Calculated properties

| formula | space group | case | functional | remark | result |
|---|---|---|---|---|---|
| Co4GeSi3 | Pmc21, orthorhombic | - | GGA-PBEsol | - | density of states N(E) averaged over approximately E_F ± 0.4 eV 0.580 states/eV per atom |
| InAl5N5Sb | P3m1, trigonal | - | PBE+D3(BJ) | doubtful | density of states N(E) averaged over approximately E_F ± 0.4 eV 0.136 states/eV per atom |
| CuIr2P2I2 | F-43m, cubic | - | GGA-PBE | doubtful | density of states N(E) averaged over approximately E_F ± 0.4 eV 0.500 states/eV per atom |
| Si6C | R3m | -0.75% uniaxial strain along [11-20] | GGA-PBE | - | density of states N(E) averaged over approximately E_F ± 0.4 eV 0.093 states/eV per atom |
| MoNb2N3 | P-62m | - | r²SCAN | - | density of states N(E) averaged over approximately E_F ± 0.4 eV 0.337 states/eV per atom |
| Ti3W2Al11 | P4mm | - | r²SCAN | - | density of states N(E) averaged over approximately E_F ± 0.4 eV 0.360 states/eV per atom |
| Sc3Y2AlN6 | C2/m, monoclinic | in the Sc3In2AlN6 lattice | GGA-PBEsol | - | density of states N(E) averaged over approximately E_F ± 0.4 eV 0.034 states/eV per atom |
| TaWS4 | P-3m1, trigonal | +2.4% equibiaxial strain in (0001), other strain components zero | PBE+D3(BJ) | doubtful | density of states N(E) averaged over approximately E_F ± 0.4 eV 0.325 states/eV per atom |
| Pt3NiSi8 | Cmmm, orthorhombic | at 5 GPa | GGA-PBE | - | density of states N(E) averaged over approximately E_F ± 0.4 eV 0.292 states/eV per atom |
| VNbSe4 | P21/c | spins ferromagnetic | r²SCAN | - | density of states N(E) averaged over approximately E_F ± 0.4 eV 0.401 states/eV per atom; spin polarization around the Fermi energy 60.79 %; largest atomic spin magnetic moment 1.653 Bohr magnetons |
| WTi3O8 | C2/m | +2% biaxial strain in the (001) plane | LDA | - | density of states N(E) averaged over approximately E_F ± 0.4 eV 0.588 states/eV per atom; largest atomic spin magnetic moment 0.000 Bohr magnetons |
| CoAg3Cu2Sn6 | P-3m1, trigonal | - | WC | - | density of states N(E) averaged over approximately E_F ± 0.4 eV 0.456 states/eV per atom |
| Lu3Mn3Ga2Si | P-6, hexagonal | FM spin arrangement | GGA-PBE | - | density of states N(E) averaged over approximately E_F ± 0.4 eV 0.884 states/eV per atom; spin polarization around the Fermi energy -39.86 %; largest atomic spin magnetic moment 2.653 Bohr magnetons |
| NbHf3O8 | C222, orthorhombic | under uniaxial strain of +2.4% in the [100] direction | GGA-PBE | - | density of states N(E) averaged over approximately E_F ± 0.4 eV 0.327 states/eV per atom |
| Ag2SrTa2Te7 | I4/mmm, tetragonal | - | GGA-PBE | - | density of states N(E) averaged over approximately E_F ± 0.4 eV 0.492 states/eV per atom |
| HfTiSbP | P-6m2, hexagonal | ordered P3m1 structure with 5% unlike-atom pairs | r²SCAN | - | density of states N(E) averaged over approximately E_F ± 0.4 eV 0.345 states/eV per atom; ΔE relative to the P63mc configuration 7.785 meV per atom |